Task: estimate the DFT-LDA result for polar orthorhombic HfO2 (space group 29) with cation-site Al at 12.5% and compensating O vacancies on 3.12% of the O sublattice ((111) film at -2% biaxial strain, one quasi-random Hf28Al4O62 cell, single domain, axis 1 the long one and 3 along the polarization as counted from fluorite) (remark: not checked against measurements; a more distorted form of the stress-free polar phase is lower).
Answer: substrate-clamped piezoelectric constant d33,f in the out-of-plane direction -3.14 pm/V

Task: estimate the optB88-vdW//r2SCAN+rVV10 result for the reaction O-H* + WF6 → O-WF5* + HF on amorphous Al2O3 film surface with an areal OH density of 7.2/nm² (1.11 nm² cell) (remark: not checked against measurements; one patch of a glass that a learned potential made; other bonds change too; the slab has a lower form).
Answer: ΔE_r for forming the adsorbed products from the non-interacting reactants -1.03 eV, ΔE_rxn (separated reactants → separated products) -0.30 eV and energy of desorption of the volatile product 0.73 eV